compound  symmetry  case  method  remark  result
Al2O3(0001) (α phase, clean surface)  -  F atom (bonded to C; one of 2 alike) of intact adsorbed CF3COOH, adsorbate coverage of 0.73 per nm²  r²SCAN+rVV10  at best metastable, as a reacted form is lower; a bond of the surface opens  F–C bond length 1.31 angstrom; height relative to the topmost heavy atom of the surface before adsorption 3.7 angstrom
the gas-phase reaction SbH2Et → SbH2 + Et  -  -  a collision-limit estimate on PBE0-D3(BJ)  not checked against measurements  log₁₀ of the upper-bound high-pressure-limit rate coefficient in s⁻¹ at 200 °C -5.1; log₁₀ of the upper-bound high-pressure-limit rate coefficient in s⁻¹ at 300 °C -1.0; log₁₀ of the upper-bound high-pressure-limit rate coefficient in s⁻¹ at 400 °C 2.0
polar orthorhombic Pca2_1 phase of HfO2 with 12.5% of its cations replaced by Al plane by plane in adjacent planes normal to its a axis and 3.12% of its O sites vacant for charge compensation  -  Hf28Al4O62 supercell, zero stress  PBEsol  not checked against measurements  lattice parameter a 5.232 angstrom; lattice parameter b 4.988 angstrom; lattice constant c 5.038 angstrom
monoclinic ZrO2  P21/c  Fe on Zr's site, charge 0, spin 2, about C1 symmetry, nucleus: O with 1 Fe at 2.02 Å and 3 Zr at 2.19 to 2.54 Å, 2.02 Å from the atom with the most spin  HSE06  the ground state is unsure  isotropic hyperfine parameter a for ¹⁷O -4.87 MHz; ¹⁷O axial hyperfine parameter b with A∥ = a + 2b 1.78 MHz; ¹⁷O quadrupole coupling constant -4.32 MHz; nuclear quadrupole coupling asymmetry η 0.16; atomic spin population (Voronoi partitioning) 0.008 electrons; s-orbital spin population in the atom's PAW sphere 0.002 electrons